Calculated properties

According to HSE06@PBE, the (100) surface of BaZnPF in P4/nmm (6.3 Å film) has an ionization energy of 4.2 eV.
At the DFT (PBE) level, the (11-20) surface of SnGe in R-3m (4.4 Å film, hydrogen-capped) shows an ionization energy of 5.0 eV.
At the HSE06 hybrid DFT level, a free-standing 2D crystal of ordered AlTe0.5Se0.5 in R3m (1 layer) (remark: doubtful) shows an ionization energy of 5.7 eV.
At the DFT-LDA level, a free-standing 2D crystal of GeBiSbTe4 in R3m (1 layer) (remark: doubtful) shows an ionization energy of 5.4 eV.